Simulation summary

| Formula | Symmetry | Theory | Remark | Formation energy referenced to the P4/nmm phases of CaCuAsF and PbCuAsF [meV per atom] |
|---|---|---|---|---|
| CaPbCu2As2F2 | Imma | PBEsol+U | doubtful: it includes the strain energy of another functional's geometry | -1.766 |